Simulation summary

the WSi2 film grown by thermal ALD from sequential WBr5 and SiH3CH3 exposures, in that order, on Si-terminated tetragonal-phase WSi2(112) (doses: 10 Pa for 2 s then 100 Pa for 10 s, with 5 s purges) was studied in a mean-field microkinetic model on optB88-vdW//rev-vdW-DF2 (worse than guessing on published processes) (remark: this model missed its lab check; growth from the precursor alone may be false; some by-products' volatility is assumed; saturation is unsure, as dense layers rebuild the surface; self-limited growth, with solid C favoured; the amount may depend on the film's assumed reach), where its net Si atom uptake per ALD cycle at 400 °C equals 12 atoms/nm² and its net W atom uptake per ALD cycle at 400 °C equals 6.0 atoms/nm².